We ran PET-OMat-S (machine-learned potential) on Ba₂TiPtO₆ (space group Fm-3m) and found that its atomic volume is 13.3 Å³ per atom.